Compound, Space group, Case, Theory, out-of-plane strain normal to (0001) [%]
In3GaS6, R3, biaxially strained by -1.5% in the (0001) plane, r2SCAN, 1.201